Computed values

monoclinic MoNb₂S₈Ti (Pm) by r2SCAN meta-GGA => electronic DOS in a window of about ±0.4 eV centered on the Fermi energy 0.551 states/eV per atom
NbMoSe4 (P-6m2) by WC (remark: doubtful) => electronic DOS in a window of about ±0.4 eV centered on the Fermi energy 0.390 states/eV per atom
orthorhombic ordered Ta₀.₅Nb₀.₅Al₃ (Cmmm), neutral Ta-on-Al antisite defect (Ta_Al) (site 2 of 3), supercell of 32 atoms by DFT (PBEsol) => electronic DOS in a window of about ±0.4 eV centered on the Fermi energy 0.269 states/eV per atom
Al2Cu (C2/m), neutral Cu-on-Al antisite (next to 6 Al and 6 Cu), 36-atom cell by DFT (PBE) (remark: doubtful) => electronic DOS in a window of about ±0.4 eV centered on the Fermi energy 0.345 states/eV per atom
WMoC (P21212) by DFT (PBEsol) => electronic DOS in a window of about ±0.4 eV centered on the Fermi energy 0.518 states/eV per atom
CdPbSe2 (P4/mmm) by SCAN => electronic DOS in a window of about ±0.4 eV centered on the Fermi energy 0.131 states/eV per atom
monoclinic C₅Hf₆ (C2/m), neutral H in an interstitial position (Hᵢ), supercell of 33 atoms by r²SCAN+SOC => electronic DOS in a window of about ±0.4 eV centered on the Fermi energy 0.224 states/eV per atom
orthorhombic AuIn₂Sn₂ (Fmm2) by DFT (PBEsol) (remark: doubtful) => electronic DOS in a window of about ±0.4 eV centered on the Fermi energy 0.469 states/eV per atom